HSE03 gives Al2 As4 Ga3 Sb1 in R3m, rhombohedral an atomic volume of 24.2 Å³/atom.

r²SCAN predicts that RuPdAlGa intermetallic in Pmmm, orthorhombic has a crystal density of 9.236 g/cc, a mean nearest-neighbor separation of 2.605 Å, a length of lattice vector a of 3.080 Å, a cell length b of 4.202 Å, a unit cell dimension c of 4.226 Å and a mean bond length between the Al site and its 14 nearest neighbours of 2.783 Å.

SevenNet-0 (machine-learned potential) predicts that K3H2Cl in P-3m1 has a GH of 9.34 GPa, a Hill Young's modulus EH of 23.35 GPa, a stiffness matrix element C11 of 28.26 GPa, a stiffness matrix element C12 of 10.23 GPa, a stiffness matrix element C13 of 10.06 GPa and a stiffness matrix element C33 of 23.81 GPa.

PET-OMat-S (machine-learned potential) predicts that Be2SSe in I-42d has a minimum optical phonon frequency ω_min at the Γ point (imaginary modes negative) of 161.1 cm⁻¹, a lattice thermal conductivity at room temperature, averaged over x, y and z of 54.39 W m-1 K-1, a κL perpendicular to c at room temperature of 54.34 W m-1 K-1, a κL along the c axis at room temperature of 54.49 W m-1 K-1 and an orientation-averaged phonon thermal conductivity at room temperature for isotopically pure material of 69.12 W m-1 K-1.

r²SCAN predicts that BaIr2P2 (barium iridium phosphide) in I4/mmm, tetragonal has a phonon contribution to the basal-plane electrical resistivity at room temperature of 37.28 μΩ-cm, a phonon-limited electrical resistivity ρc at room temperature of 41.21 μΩ-cm, a λ of 0.602 and an electron mean free path λ (300 K) of 4.216 nm.

SCAN gives Pd9Al2Sn intermetallic in P-3m1, trigonal (remark: doubtful: it includes the strain energy of another functional's geometry) an enthalpy of mixing ΔH_mix from the Pm-3m end members Pd3Sn and Pd3Al of 14.71 meV/atom.

HSE06 predicts that As1 Sb1 Sr2 Zn1 in P2_1/m, monoclinic has a ΔHf of -0.99 eV atom⁻¹.

r2SCAN+D4 gives calcium peroxide (CaO2) in C2/c, monoclinic (remark: without LO-TO splitting) a top zone-centre optical mode of 895 cm⁻¹.

PBEsol predicts that CuSc2O in R3m has an atomic volume of 14.2 Å³/atom.

HSE06 predicts that LaPdCuZn intermetallic in R3m, rhombohedral has an atomic volume of 20.5 Å³/atom.

HSE06 predicts that Ti2Cr intermetallic in Cmcm, orthorhombic has a minimum optical phonon frequency ω_min at the Γ point (imaginary modes negative) of 100.6 cm⁻¹.

PBEsol gives La2CuGaAl6 in P4mm a GH of 50.57 GPa, a Hill Young's modulus EH of 125.8 GPa, a stiffness matrix element C11 of 138.9 GPa, a stiffness matrix element C12 of 42.54 GPa, a stiffness matrix element C13 of 60.04 GPa and a stiffness matrix element C33 of 134.2 GPa.